First-principles data

We ran optB86b-vdW on ZrS2 in #186 and found that its hole conductivity effective mass (directional harmonic mean) is 0.863 m_e. We ran DFT (PBE) on ZrSiC2 in #186 (remark: doubtful) and found that its hole conductivity effective mass (directional harmonic mean) is 0.801 m_e. When SnSi2Ge3 in #8 (Cm ordering, 44% unlike pairs) is calculated with DFT (r2SCAN) (remark: doubtful: the gap is so narrow that the bands may be inverted), the hole conductivity effective mass (directional harmonic mean) is 0.098 m_e. When Na4Br3Cl in Pm-3m is calculated with LDA (VWN), the hole conductivity effective mass (directional harmonic mean) is 0.974 m_e. When InAl2PAs2 in Imm2 is calculated with DFT (PBE), the hole conductivity effective mass (directional harmonic mean) is 0.196 m_e. We ran DFT (PBE) on Sr2TiHfO6 in #87 (remark: doubtful) and found that its hole conductivity effective mass (directional harmonic mean) is 1.938 m_e. We ran mBJ on PbCu2O2 in I41/amd (remark: doubtful) and found that its hole conductivity effective mass (directional harmonic mean) is 1.930 m_e. We ran GFN1-xTB (tight binding) on GeSi2N4 in #6 (ε_biax = +3% in the (001) plane, all other strains zero) and found that its hole conductivity effective mass (directional harmonic mean) is 2.038 m_e, its E(ε) − E(0) is 25.13 meV per atom and its half-trace of the in-plane stress tensor (compression negative) is 10.68 GPa. When PbSi2N4 in #122 is calculated with DFT (PBEsol) (remark: doubtful), the hole conductivity effective mass (directional harmonic mean) is 2.089 m_e. We ran DFT-LDA on LuSi2NbO8 in #119 and found that its hole conductivity effective mass (directional harmonic mean) is 3.350 m_e. When AuCuGa2O4 in #187 is calculated with PW91, the hole conductivity effective mass (directional harmonic mean) is 0.432 m_e. When CdZn3S2Se2 in #156 ((0001) plane strained biaxially by -2.4%) is calculated with DFT-LDA, the hole conductivity effective mass (directional harmonic mean) is 0.242 m_e. We ran rev-vdW-DF2 on Rb2Sr2Cl3I3 in #47 and found that its hole conductivity effective mass (directional harmonic mean) is 2.008 m_e, its G_Hill is 8.37 GPa, its Hill Young's modulus EH is 21.82 GPa, its Voigt-Reuss-Hill Poisson ratio ν_VRH is 0.303 and its longitudinal acoustic velocity (polycrystalline average) is 3.062 km s⁻¹. We ran rev-vdW-DF2 on Mo2SeTe3 in P3m1 and found that its hole conductivity effective mass (directional harmonic mean) is 1.767 m_e. We ran GLLB-SC on Ge3Hf3N8 in #174 and found that its hole conductivity effective mass (directional harmonic mean) is 1.927 m_e. When B3PSb2 in #156 (ε_biax = +2% in the (0001) plane, all other strains zero) is calculated with DFT (r2SCAN), the hole conductivity effective mass (directional harmonic mean) is 0.209 m_e, the E(ε) − E(0) is 11.75 meV per atom and the half-trace of the in-plane stress tensor (compression negative) is 5.643 GPa. When W2MoO9 in #65 (sheared by +0.75% between the [100] and [010] axes) is calculated with DFT (PBE) (remark: doubtful), the hole conductivity effective mass (directional harmonic mean) is 1.733 m_e. We ran DFT (PBE) on RbMg4ScAs4 in #10 ((001) plane strained biaxially by +3%) and found that its hole conductivity effective mass (directional harmonic mean) is 0.244 m_e. We ran DFT (PBEsol) on KLaTi2O6 in #123 (sheared by +3.6% between the [100] and [001] axes) (remark: doubtful) and found that its hole conductivity effective mass (directional harmonic mean) is 1.182 m_e. When NaAsF6 in Fm-3m is calculated with DFT (PBE) (remark: doubtful), the hole conductivity effective mass (directional harmonic mean) is 6.301 m_e. We ran DFT (PBE) on CaMnSe2 in #141 (remark: doubtful) and found that its hole conductivity effective mass (directional harmonic mean) is 0.551 m_e and its highest spin moment of any atom is 4.332 Bohr magnetons. When Na2MgSe2 in #72 (under uniaxial strain of -2.4% in the [001] direction) is calculated with DFT-LDA (remark: doubtful), the hole conductivity effective mass (directional harmonic mean) is 1.022 m_e. We ran DFT (PBEsol) on Pb4Zn4S7Se in Cm and found that its hole conductivity effective mass (directional harmonic mean) is 0.684 m_e. We ran PBE+D3(BJ) on RbKO8Br2 in #160 (remark: doubtful) and found that its hole conductivity effective mass (directional harmonic mean) is 2.777 m_e. When MgLaYO4 in #107 is calculated with AM05 (remark: doubtful), the hole conductivity effective mass (directional harmonic mean) is 1.615 m_e. When Zr3Si3N8 in #174 (in the Ge3Si3N8 lattice) is calculated with optB88-vdW (remark: doubtful), the hole conductivity effective mass (directional harmonic mean) is 0.795 m_e. We ran DFT (PBEsol) on AuReO4 in #88 (in the AgReO4 lattice) (remark: doubtful) and found that its hole conductivity effective mass (directional harmonic mean) is 1.481 m_e. We ran DFT (PBEsol) on Pb2TiSnO6 in #123 (at 10 GPa) and found that its hole conductivity effective mass (directional harmonic mean) is 0.438 m_e. When CdScAlTe4 in #82 is calculated with DFT-LDA, the hole conductivity effective mass (directional harmonic mean) is 1.012 m_e. When Sn3N4 in I-43d is calculated with DFT (PBE) (remark: doubtful), the hole conductivity effective mass (directional harmonic mean) is 5.547 m_e. We ran DFT (PBEsol) on MgZn5O6 in #156 ((0001) plane strained biaxially by +2%) (remark: doubtful: the differences between the cells may be largely numerical noise or rounding) and found that its hole conductivity effective mass (directional harmonic mean) is 0.565 m_e. When orthorhombic BaPbO3 (under uniaxial strain of -0.5% in the [100] direction) is calculated with DFT (r2SCAN) (remark: doubtful: the gap is so narrow that the bands may be inverted), the hole conductivity effective mass (directional harmonic mean) is 0.637 m_e.